Pd1 Ru1 Si4 (#166), As_Si defect (10-fold site), 3.57% As
functional: DFT-PBEsol
density of states within about 0.4 eV of the Fermi level: 0.353 states/eV per atom

Co5 Ir5 Ru2 (#156), Pt_Ir defect (site 1 of 5), 20% Pt
functional: DFT-PBEsol
remark: doubtful
density of states within about 0.4 eV of the Fermi level: 1.142 states/eV per atom
spin polarisation near the Fermi level: -9.96 %
net spin moment of the cell: 7.845 μB